Calculations on orthorhombic Fe₆Co₅NiPt₂ (Amm2) with EAM (force field) yield a Hill-averaged shear modulus GH of 73.36 GPa, a Young's modulus E in the Hill approximation of 196.7 GPa, a highest zone-center phonon frequency of the computed cell of 328.8 cm-1, a ΔH_mix relative to Fe₃Co₃Pt (I4mm) and Fe₃Ni₃Pt (I4mm) of -0.110 meV/atom, a Poisson's ratio from the Hill-averaged bulk and shear moduli of 0.340 and a polycrystalline longitudinal elastic wave velocity vl of 5.213 km/s.